DFT-PBEsol gives monoclinic VNbCN in Pm an average volume per atom of 9.8 A^3/atom.

MACE-MPA-0 (machine-learned potential) predicts that AgCu2Sn in Pmm2 has an average volume per atom of 16.2 A^3/atom.